Computed values

rev-vdW-DF2 run on reaction Ru(hfac)2(CO)2* → Ru(hfac)(CO)2* + hfac* on Ru(0001) precovered with 0.6 hfac per nm², 1.59 nm² cell, hfac: hexafluoroacetylacetonate (remark: this method missed its lab check on clean surfaces' barriers; the clean surface was searched harder than the layer; DFT didn't follow the whole path; the clean surface's value is doubtful; it binds differently on the clean surface) finished: change in apparent activation energy relative to the clean surface, both measured from the gas phase = -0.02 eV
r²SCAN+rVV10//rev-vdW-DF2 run on reaction Mo(CH2CHCH2)Cp(CO)2* → Mo(CH2CHCH2)(CO)2* + (Cp)* on Mo(110) precovered with 4.6 O per nm², surface cell area 1.75 nm² (remark: the same calculation in rev-vdW-DF2 missed its lab check on clean surfaces' barriers; the barrier may be too high, as the path starts above the reactants' lowest state; DFT didn't follow the whole path; the clean surface's value is doubtful) finished: change in apparent activation energy relative to the clean surface, both measured from the gas phase = 1.13 eV
rev-vdW-DF2 run on reaction Ni(dmap)2* → Ni(CH3N(CH3)CH2C(CH3)O)(dmap)* + H* on Ni/Si-terminated NiSi(111) precovered with 3.9 CH3 per nm², 1.54 nm² cell, dmap: 1-dimethylamino-2-propoxide (remark: this method missed its lab check on clean surfaces' barriers; the barrier may be far too high, as the path may not begin at the reactant's lowest pose; the layer rearranges into a higher form than its reference, and a lower one may exist; the clean surface was searched harder than the layer; it binds differently on the clean surface) finished: change in apparent activation energy relative to the clean surface, both measured from the gas phase = 3.52 eV
RPBE//rev-vdW-DF2 run on H2O2(ads) → OOH(ads) + H(ads) on acetylacetonate-covered Rh(111) (1.9 ligands/nm²), 1.57 nm² cell, acac: acetylacetonate (remark: only an estimate, as no saddle converged; a reactant or product has no intact minimum; the clean surface's value is doubtful; the clean surface's cell may differ in width; further bonds break past the saddle) finished: change in apparent activation energy relative to the clean surface, both measured from the gas phase = 0.01 eV